{"compound": "the gas-phase ion-pair formation e⁻ + BeMe → Be⁺ + CH3⁻ + e⁻", "method": "PBE0-D3(BJ)//ωB97X-D3(BJ)", "remark": "not checked against measurements", "reaction threshold energy from thermochemistry at 0 K [eV]": 11.42}